Computed values

Ga3Al3N5As [P3m1] | PBEsol | calculated bandgap energy 0.00 eV
AuPdNb$_{6}$ [Pm$\bar{3}$, No. 200] | HSE03 | calculated bandgap energy 0.00 eV
AuCuGa2Te4 [I-42m] | HISS | calculated bandgap energy 0.70 eV
BaGeAs$_{2}$O$_{8}$ [C2/m, No. 12], -2% biaxial strain in the (001) plane | HSE06 | calculated bandgap energy 5.25 eV
dihafnium sulfide [P6$_{3}$/mmc, No. 194] | HSE06 | calculated bandgap energy 0.00 eV
AuAgY$_{2}$Sr$_{2}$Se$_{6}$ [Amm2, No. 38] | r2SCAN+SOC | calculated bandgap energy 1.64 eV
GaAl4N5 [Immm], +1.5% uniaxial strain along [010] | HSE06 | calculated bandgap energy 4.41 eV
orthorhombic beryllium silicon nitride [Pna2$_{1}$, No. 33] | GW (G₀W₀@r2SCAN) | calculated bandgap energy 7.00 eV
stannous selenide [P3m1, No. 156] | mBEEF (remark: doubtful: so small a gap may close between the k-points) | calculated bandgap energy 0.07 eV [experiment: SnSe (Pnma): band gap = 0.9 eV (indirect)]
Na2H2ClF3 [Pm], +3% biaxial strain in the (001) plane | sX-LDA | calculated bandgap energy 5.56 eV
MgCaGe [F$\bar{4}$3m, No. 216], on the lattice of CaMgSi | HLE17 | calculated bandgap energy 1.21 eV
SnInAg$_{2}$Sb$_{2}$ [R3m, No. 160] | HSEsol | calculated bandgap energy 0.00 eV
Sn$_{2}$Mn$_{2}$InLi [Imma, No. 74] | HSE12s | calculated bandgap energy 0.00 eV
Sn$_{3}$Fe$_{6}$TiHf$_{2}$ [Immm, No. 71] | PBEsol | calculated bandgap energy 0.00 eV
Ga5Sb2As3 [I-4m2] | B1WC | calculated bandgap energy 0.74 eV [experiment: GaAs0.6Sb0.4 (alloy, F-43m): band gap = 0.95 eV (298 K, E0 transition; flash-evaporated films and bulk samples, optical measurement)]
FeRu$_{2}$Nb [I4/mmm, No. 139] | r²SCAN | calculated bandgap energy 0.00 eV
cobalt monoboride [Pnma, No. 62] | LDA | calculated bandgap energy 0.00 eV [experiment: band gap = 0 eV (a metal, no gap)]
Al3BP4 [Amm2] | PBEsol | calculated bandgap energy 0.79 eV
ZnCo$_{2}$Ge$_{2}$ [P$\bar{3}$m1, No. 164] | HISS | calculated bandgap energy 0.00 eV
wurtzite BeO [P63mc], -0.75% biaxial strain in the (11-20) plane | HSE06 | calculated bandgap energy 9.64 eV [experiment: unstrained BeO (P63mc): band gap = 10.5 eV]
ordered Cd$_{0.75}$Hg$_{0.25}$SbP [R3m, No. 160] | PBEsol | calculated bandgap energy 0.00 eV
K$_{2}$SbBr$_{5}$ [C2, No. 5] | r2SCAN+D3(BJ) | calculated bandgap energy 2.07 eV
AuTi$_{3}$ [P4/mmm, No. 123], -1% biaxial strain in the (001) plane | HSE12s | calculated bandgap energy 0.00 eV [experiment: unstrained AuTi3 (A15, Pm-3n): band gap = 0 eV (a metal, no gap)]
CaCdAsH [P63mc] | LDA | calculated bandgap energy 0.94 eV